Computed values

| Crystal | Space group | System | Method | Remark | Result |
|---|---|---|---|---|---|
| InGaZnO₄ (indium gallium zinc oxide) | P2/m | Al at the Zn position complexed with Li at the Zn position, Ga and Zn ordered in rows, charge 0, atom: O with 2 Ga at 1.87 to 2.03 Å, 1 Li at 1.96 Å and 1 Zn at 1.96 Å, 2.0 Å from the defect | PBEsol ΔSCF on r2SCAN geometries | such values missed their lab check | core-level O 1s binding-energy shift (relative to the same site in the perfect crystal) -0.36 eV; core-level O 1s binding-energy shift (relative to the mean over O's sites in the perfect crystal) -0.26 eV |
| hydroxylated α-cristobalite SiO₂(101) (single silanols, 4.9 OH/nm²) | - | O atom (in C6H21HfN3O4Ta; bonded to H and Ta; donating an H bond to O; one of 3 alike) of the adsorbed product of the step Ta-O-H* + Hf(NMe2)4 → Ta-O-Hf(NMe2)3* + HNMe2 (earlier: TaCl5 binds at O-H and loses Cl as HCl, then H2O replaces the grafted group's Cl with OH, releasing HCl (four times)), surface coverage 0.61 nm⁻² | r2SCAN ΔSCF on r2SCAN+rVV10 geometries | not checked against measurements; the product may have lower forms | core-level O 1s binding-energy shift (relative to O bonded to 2 H in gaseous H2O) -3.13 eV; initial-state part of the O 1s shift (relative to O bonded to 2 H in gaseous H2O) -0.06 eV; final-state (screening) part of the O 1s shift (relative to O bonded to 2 H in gaseous H2O) -3.07 eV |
| amorphous Al₂O₃ surface with F at an areal density of 7.2 atoms/nm² | - | O atom (bonded to H and C; donating an H bond to F) of intact adsorbed acetic acid, surface coverage 0.90 nm⁻² | PBEsol ΔSCF on r2SCAN+rVV10 geometries | not checked against measurements; one small patch, and a learned potential made the glass; the surface is metastable, as it has a lower form | core-level O 1s binding-energy shift (relative to O bonded to H and C in gaseous AcOH) 0.92 eV |
| SiO₂/Si(001) structure after nitridation | - | O atom (bonded to 2 Si at 1.62 to 1.65 Å with an angle of 153°; 3.1 Å from the defect's centre; 0.9 Å into the amorphous SiO2 from the interface) at an N dangling bond (backed by two Si) with S in place of the N (charge 0; 2.1 Å into the amorphous SiO2 from the interface) in a stack | HSE06 ΔSCF | atoms' shifts narrowly missed their lab check; one small model of the interface | core-level O 1s binding-energy shift (relative to the mean line inside the amorphous SiO2 without the defect) -0.68 eV |
| HfSiO₄ (hafnium(IV) silicate) | I4₁/amd | N at the O position complexed with an interstitial H atom, charge 0, atom: O with 1 Si at 1.63 Å and 2 Hf at 2.14 to 2.29 Å, 2.1 Å from the defect | r2SCAN ΔSCF | such values missed their lab check | core-level O 1s binding-energy shift (relative to the perfect crystal) 0.09 eV; initial-state part of the O 1s shift (relative to the perfect crystal) 0.15 eV; final-state (screening) part of the O 1s shift (relative to the perfect crystal) -0.06 eV |
| uncovered (111) face of platinum | - | O atom (in CO; bonded to C) of the adsorbed product of the step Mo(CO)6 → Mo(CO)5* + CO*, surface coverage 0.94 nm⁻² | r2SCAN ΔSCF on r2SCAN+rVV10 geometries | not checked against measurements; the program warned about the relaxation's electronic state; the product may have lower forms | core-level O 1s binding-energy shift (relative to O bonded to C in gaseous hexacarbonylmolybdenum, after adding the adsorbate-free surface's work function) -3.69 eV; initial-state part of the O 1s shift (relative to O bonded to C in gaseous hexacarbonylmolybdenum, after adding the adsorbate-free surface's work function) -0.82 eV; final-state (screening) part of the O 1s shift (relative to O bonded to C in gaseous hexacarbonylmolybdenum, after adding the adsorbate-free surface's work function) -2.87 eV |
| NiAl(110) (clean surface) | - | O atom (bonded to H and O, and to Al of the surface) of intact adsorbed H2O2, surface coverage 1.08 nm⁻² | RPBE ΔSCF on r2SCAN+rVV10 geometries | not checked against measurements; at best metastable, as a reacted form is lower | core-level O 1s binding-energy shift (relative to O bonded to H and O in gaseous H2O2, after adding the adsorbate-free surface's work function) -3.01 eV |
| bare monoclinic HfO2(-111) | - | O atom (in OH; bonded to H, and to Hf of the surface; accepting an H bond from O) of reacted H2O (split into OH (on Hf) and H (on O)), coverage 0.76 per nm² | HSE06 ΔSCF on r2SCAN+rVV10 geometries | not checked against measurements; other products may be lower | core-level O 1s binding-energy shift (relative to O bonded to 2 H in gaseous H2O) -3.83 eV |
| amorphous In-Zn oxide (In:Zn = 1:3) | - | O atom (neighbours Zn at 1.89 Å (which has 3 O), In at 2.09 Å (4 O), In at 2.13 Å (6 O); 3.0 Å from the defect) at an O vacancy holding one H (charge -1; as H on metal; the missing O was bonded to 1 In and 3 Zn; nearest metals Zn at 2.0 Å, Zn at 2.1 Å, Zn at 2.4 Å, In at 2.5 Å and Zn at 3.1 Å) | HSE06 ΔSCF on r2SCAN geometries | not checked against measurements; a learned potential made the glass; it may ionize in a larger cell; metals trap two of the electrons, and in HSE06 such forms are almost never as stable as charge +1; includes a lasting rearrangement of the glass; without the cell's charged background, about 0.2 eV higher per unit of positive charge | core-level O 1s binding-energy shift (relative to its element's mean in the defect-free film) -0.75 eV |
| wurtzite beryllium monoxide | - | F at the O position complexed with an interstitial H atom, charge 0, atom: O with 4 Be at 1.63 to 1.67 Å, 2.7 Å from the defect | HSE06 ΔSCF on r2SCAN geometries | such values missed their lab check | core-level O 1s binding-energy shift (relative to the perfect crystal) 0.18 eV |
| β-gallium sesquioxide | - | Al at the Ga position complexed with the Ga vacancy, charge -3, on the Ga site with 4 O at 1.84 to 1.87 Å, atom: O with 3 Ga at 1.89 to 1.94 Å, 2.0 Å from the defect | PBEsol ΔSCF on r2SCAN geometries | such values missed their lab check | core-level O 1s binding-energy shift (relative to the same site in the perfect crystal) -2.08 eV; core-level O 1s binding-energy shift (relative to the mean over O's sites in the perfect crystal) -1.97 eV |
| non-crystalline HfO₂ layer over a non-crystalline InGaZnO₄ underlayer | - | O atom (bonded to 1 In at 2.10 Å and 2 Hf at 2.14 to 2.25 Å; 0.4 Å into the amorphous InGaZnO4 from the interface) in a stack | HSE06 ΔSCF | atoms' shifts narrowly missed their lab check; one small model of the interface | core-level O 1s binding-energy shift (relative to the mean line inside the amorphous InGaZnO4) -1.50 eV |
| non-crystalline Al₂O₃ layer over a non-crystalline InGaZn₄O₇ underlayer | - | O atom (bonded to 2 Al at 1.75 to 1.84 Å and 2 Zn at 2.01 to 2.12 Å; 0.1 Å into the amorphous Al2O3 from the interface) in a stack | PBEsol ΔSCF on HSE06 geometries | atoms' shifts narrowly missed their lab check; one small model of the interface; includes this model's interface dipole | core-level O 1s binding-energy shift (relative to the mean line inside the amorphous InGaZn4O7) 0.40 eV; initial-state part of the O 1s shift (relative to the mean line inside the amorphous InGaZn4O7) -0.53 eV; final-state (screening) part of the O 1s shift (relative to the mean line inside the amorphous InGaZn4O7) 0.93 eV |
| indium zinc oxide (amorphous, 1 In per 1 Zn) | - | O atom (of a hydroxyl; neighbours In at 2.27 Å (which has 6 O), In at 2.31 Å (5 O), In at 2.41 Å (5 O); H at 0.979 Å; 0.98 Å from the defect) at interstitial H (charge -1; as a hydroxyl; nearest metals In at 2.6 Å, In at 2.7 Å, In at 2.7 Å, Zn at 2.9 Å and Zn at 3.1 Å) | HSE06 ΔSCF on r2SCAN geometries | a learned potential made the glass; metals trap two of the electrons, and in HSE06 such forms are almost never as stable as charge +1; includes a lasting rearrangement of the glass; without the cell's charged background, about 0.2 eV higher per unit of positive charge | core-level O 1s binding-energy shift (relative to its element's mean in the defect-free film) 1.66 eV |